Computed values

PET-OMat-S (machine-learned potential) predicts that tetragonal Al4PNSb2 (#115) has a min. optical phonon freq. at Γ (imag. as negative) of 62.70 1/cm.